* ordered Mg₀.₅Zn₀.₅GaAlO₄ in Imm2, no. 44, ε_biax = -1.5% in the (001) plane: DFT (PBEsol) calculated smallest valence-to-conduction band gap at the same k-point 3.570 eV
* Cr-Pt compound Cr₃Pt₅ in P4/mmm, no. 123: r2SCAN meta-GGA E_f -0.27 eV/atom